First-principles data

compound, symmetry, system, functional, remark, result
SnGe, P-4m2, "P substituting for Ge (next to 2 Ge and 2 Sn), 1 in 16", HSE06 hybrid DFT, doubtful, substitution energy 0.40 eV
Fe₂YGe₂, I4/mmm, -, DFT (PBEsol), -, density of states within about 0.4 eV of the Fermi level 0.945 states/eV per atom; spin polarisation near the Fermi level -38.31 %; largest spin moment on one atom 0.588 μB
(110)-oriented CuMo surface, P4/mmm, 7.2 Å film, DFT (PBEsol), -, surface energy 2.44 J/m²
Bi₂CoLa₄, I4/mmm, -, SevenNet-l3i5 (machine-learned potential), -, volume 33.6 Å³ per atom
AlMoSr₄O₈, Cmmm, "neutral Al self-interstitial, 28-atom cell", DFT-LDA, -, density of states within about 0.4 eV of the Fermi level 0.178 states/eV per atom; spin polarisation near the Fermi level 80.75 %; net spin moment of the cell 4.999 μB
AlIn₂N₃, Cm, "neutral N-site vacancy (site 6 of 6), 36-atom cell", DFT (PBEsol), doubtful, net spin moment of the cell 0.231 μB; largest spin moment on one atom 0.012 μB
CuBaSi₂O₆, I4/mmm, "neutral Si-site vacancy, 40-atom cell", DFT (PBEsol), -, net spin moment of the cell 0.000 μB; largest spin moment on one atom 0.059 μB
Nb4AlC3, P63/mmc, "Mo substituting for Nb (3-fold site), 12.5% Mo", r2SCAN meta-GGA, -, lattice constant a 3.137 Å; lattice constant c 24.11 Å; mean distance from the doped site to its 3 nearest neighbours 2.093 Å; change in volume per atom -1.003 %
MgLa2Al, Fm-3m, "(110) surface, 5.4 Å film", HSE12s, -, work function 3.00 eV
Sc3AsS2, P-3m1, "P substituting for As, 1 in 4", PBEsol+SOC, -, density of states within about 0.4 eV of the Fermi level 0.423 states/eV per atom
Zr₃SSe₃Te₂, P3m1, "Sb on the Te site (site 1 of 2), 1 in 8", HSE06+D3(BJ), -, density of states within about 0.4 eV of the Fermi level 0.164 states/eV per atom
Al₃Cu₈Ni, C2, "Li on the Cu site (site 5 of 5), 1 in 32", HSE06 hybrid DFT, doubtful: it includes the strain energy of another functional's geometry, substitution energy 0.04 eV
Zn3Se2Te, I-4m2, "(100) surface, 8.2 Å film", PBEsol+U, doubtful: it includes the strain energy of another functional's geometry, surface energy 0.38 J/m²
Zr₃HfO₈, I-42m, -, M06-SX, -, calculated band gap 6.53 eV
NaInSeTe, Cc, "Sb substituting for Te, 1 in 8", r2SCAN meta-GGA, -, net spin moment of the cell 0.999 μB; largest spin moment on one atom 0.292 μB
SnTe5, -, "(100) film, about 11 Å thick", DFT (PBEsol), doubtful, density of states within about 0.2 eV of the Fermi level 0.497 states/eV per atom